Calculations on Ag2CdGeS4 [Pmn21] with r²SCANh yield a net moment of 0.00 μB/atom. Calculations on Bi<sub>4</sub>GeO<sub>7</sub>Te [Pmc2<sub>1</sub>, no. 26] with DFT-r2SCAN yield a density of 8.64 g/cm³, an energy above competing phases of 20 meV/atom and a cohesive energy of 4.00 eV/atom. Calculations on beryllium diphosphide [P2<sub>1</sub>, no. 4] with DFT-HSE06 yield a net moment of 0.00 μB/atom. With r²SCANh, we obtain for SnOs<sub>2</sub>RuW<sub>3</sub>Ta<sub>2</sub>Ti [P4/nmm, no. 129] a calculated band gap of 0.00 eV. With DFT-r2SCAN, we obtain for WYRaRbO<sub>6</sub> [F-43m, no. 216] a density of 7.57 g/cm³, an energy above competing phases of -1 meV/atom and a cohesive energy of 6.08 eV/atom. With HSE06+D3, we obtain for tungsten diselenide [R3m, no. 160] a net moment of 0.00 μB/atom. Calculations on the (331) surface of copper(II) sulfide [F-43m, no. 216] with DFT-r2SCAN yield a surface energy of 0.61 J/m2. Calculations on Mg<sub>2</sub>SbN [P6<sub>3</sub>/mmc, no. 194] with r²SCAN, from the Fermi surface yield a mean plasma frequency of 6.49 eV. With G0W0 with spin-orbit coupling, we obtain for chalcopyrite cadmium germanium arsenide a calculated band gap of 0.36 eV. Measurements on it find a band gap of 0.53 eV. Calculations on the (110) surface of AlZnCaSbO<sub>6</sub> [P4<sub>2</sub>/n, no. 86] with DFT-r2SCAN yield a surface energy of 1.58 J/m2. Calculations on SnTl<sub>2</sub>I<sub>6</sub> [Fm-3m, no. 225] with DFT-r2SCAN yield a volume of 41.5 Å³/atom. With DFT-r2SCAN, we obtain for IrLaCa<sub>3</sub> [P4/mmm, no. 123] a mean ε2 of the transitions between bands from 800 to 2500 nm of 25.8, a mean absorption of a small sphere in water from 700 to 1350 nm of 6.8 μm² per μm³ and a mean absorption of a small sphere in water from 400 to 700 nm of 30.0 μm² per μm³. Calculations on Bi<sub>2</sub>SnSb<sub>2</sub> [P-3m1, no. 164] with DFT-r2SCAN yield a density of 8.00 g/cm³, an energy above competing phases of 36 meV/atom, a cohesive energy of 2.56 eV/atom and a states at Fermi level of 0.20 per eV per atom. With vdW-DF-cx, we obtain for bismuth telluride [R-3m, no. 166] a volume of 34.5 Å³/atom. With r²SCAN+rVV10, we obtain for Bi<sub>2</sub>Mg<sub>5</sub>Sb<sub>8</sub> [I4<sub>1</sub>22, no. 98] a calculated band gap of 0.97 eV. Calculations on Cu<sub>7</sub>Nb [Fm-3m, no. 225] with DFT-r2SCAN yield a shear modulus of 58 GPa and a Young's modulus of 155 GPa.